Crystal  Symmetry  Functional  Result
Pa4PuO10  R-3m  DFT-r2SCAN  number of 6d electrons per protactinium atom in filled states 1.4; occupied Pa 6d band center relative to the Fermi level -6.95 eV; number of 5f electrons per protactinium atom in filled states 1.7; occupied Pa 5f band center relative to the Fermi level -3.40 eV; number of 6d electrons per plutonium atom in filled states 1.1; occupied Pu 6d band center relative to the Fermi level -6.00 eV
Sc$_2$SeBr$_2$  R$\bar{3}$m  r2SCAN+rVV10  number of 3d electrons per scandium atom in filled states 1.9; occupied Sc 3d band center relative to the Fermi level -3.21 eV; number of 4p electrons per selenium atom in filled states 4.7; occupied Se 4p band center relative to the Fermi level -5.64 eV; number of 4p electrons per bromine atom in filled states 5.4; occupied Br 4p band center relative to the Fermi level -5.30 eV
YZrP2  R-3m  DFT-r2SCAN  number of 4d electrons per yttrium atom in filled states 2.1; number of 4d electrons per zirconium atom in filled states 2.9; number of 3p electrons per phosphorus atom in filled states 3.9; occupied P 3p band center relative to the Fermi level -3.53 eV
Sc$_{12}$Ni$_5$Ga  Immm  DFT-r2SCAN  number of 4p electrons per gallium atom in filled states 3.0; occupied Ga 4p band center relative to the Fermi level -1.80 eV
ZrCuGa  P6$_3$/mmc  DFT-r2SCAN  number of 4p electrons per gallium atom in filled states 2.7; occupied Ga 4p band center relative to the Fermi level -2.45 eV
Hf$_4$Co$_4$Ge$_7$  I4/mmm  DFT-r2SCAN  number of 5d electrons per hafnium atom in filled states 3.2; occupied Hf 5d band center relative to the Fermi level -2.96 eV; number of 3d electrons per cobalt atom in filled states 8.0; occupied Co 3d band center relative to the Fermi level -1.94 eV; number of 4s electrons per germanium atom in filled states 1.3; occupied Ge 4s band center relative to the Fermi level -9.52 eV
MoNiIr$_2$  Pmmn  DFT-r2SCAN  number of 4d electrons per molybdenum atom in filled states 5.2; occupied Mo 4d band center relative to the Fermi level -3.54 eV; number of 3d electrons per nickel atom in filled states 8.8; occupied Ni 3d band center relative to the Fermi level -2.13 eV; number of 5d electrons per iridium atom in filled states 7.9; occupied Ir 5d band center relative to the Fermi level -3.72 eV
Ba$_6$RhAu  C2/m  r2SCAN+rVV10  number of 5p electrons per barium atom in filled states 6.0; occupied Ba 5p band center relative to the Fermi level -14.34 eV; number of 4d electrons per rhodium atom in filled states 9.1; occupied Rh 4d band center relative to the Fermi level -1.98 eV; number of 5d electrons per gold atom in filled states 9.8; occupied Au 5d band center relative to the Fermi level -4.87 eV
Sc$_4$SiTe  C2/c  DFT-r2SCAN  number of 3d electrons per scandium atom in filled states 2.0; occupied Sc 3d band center relative to the Fermi level -1.46 eV; number of 3p electrons per silicon atom in filled states 3.2; occupied Si 3p band center relative to the Fermi level -2.93 eV; number of 5s electrons per tellurium atom in filled states 1.7; occupied Te 5s band center relative to the Fermi level -12.81 eV
La$_6$PtSn$_2$  P$\bar{6}$2m  DFT-r2SCAN  number of 5s electrons per tin atom in filled states 1.4; occupied Sn 5s band center relative to the Fermi level -6.93 eV; number of 5p electrons per tin atom in filled states 2.9; occupied Sn 5p band center relative to the Fermi level -1.60 eV
SrCaCuGe3  Fmmm  DFT-r2SCAN  number of 3d electrons per copper atom in filled states 9.8; occupied Cu 3d band center relative to the Fermi level -3.36 eV; number of 4s electrons per germanium atom in filled states 1.5; occupied Ge 4s band center relative to the Fermi level -8.90 eV; number of 4p electrons per germanium atom in filled states 3.4; occupied Ge 4p band center relative to the Fermi level -2.81 eV
ScHfAu$_2$Ga$_2$  P$\bar{6}$m2  DFT-r2SCAN  number of 4s electrons per gallium atom in filled states 1.2; occupied Ga 4s band center relative to the Fermi level -6.90 eV; number of 4p electrons per gallium atom in filled states 2.7; occupied Ga 4p band center relative to the Fermi level -2.99 eV